DFT results

[Ce(HO₂)(H₂O)₆]²⁺ dissolved in water, square antiprismatic, doublet, ligand bound by 1 O and 1 OH, protonated at coordinated O; ligand, in any protonation state: peroxide / ωB97M-V/SMD//B3LYP-D4 with 12 explicit outer waters / total intrinsic atomic orbital (IAO) charge on the outer waters: 0.57 e